Calculated properties

Q: What does r²SCAN give for a CrFe₂Pd₈(001) slab (space group C2/m) (11.6 Å film) (remark: not the ground state)?
A: The work function is 4.4 eV.

Q: What does HSE06 give for a Zr₂AlN(112̄0) slab (space group R3̄m) (6.4 Å film)?
A: The work function is 3.0 eV.

Task: estimate the PBEsol result for a Hf₄In₂BN(101̄0) slab (space group P3̄m1) (11.5 Å film).
Answer: work function 3.7 eV

Task: estimate the r²SCAN result for an AgRu(112̄0) slab (space group R3̄m) (8.1 Å film).
Answer: work function 4.3 eV

Task: estimate the PBEsol result for a Fe₈Al₃(101̄1) slab (space group R3̄m) (6.9 Å film).
Answer: work function 4.2 eV

Q: What does PBEsol give for a FeRh₂Al₃(110) slab (space group P4/mmm) (6.2 Å film)?
A: The work function is 4.9 eV.

Q: What does r2SCAN+rVV10 give for the (001) surface of Hf2Sn (space group I4/mmm) (19.2 Å film)?
A: The work function is 4.0 eV.

Q: What does PBEsol give for a (100) slab of Au₄Cu₅Zn (about 13 Å thick (on the ordered crystal's own axes), with Hg for the outermost Au)?
A: The work function is 4.4 eV.